DFT results

According to r2SCAN, GdFePO [P4/nmm] has a net spin moment of 0.00 μ_B/atom.
According to LDA, Ti3Al (trititanium aluminide) [No. 225] has a mass density of 4.53 g/cm³ and a DOS at the Fermi level of 1.46 per eV per atom. When Ti3Al (α2, P63/mmc) is measured, the density is 4.28 g/cm³.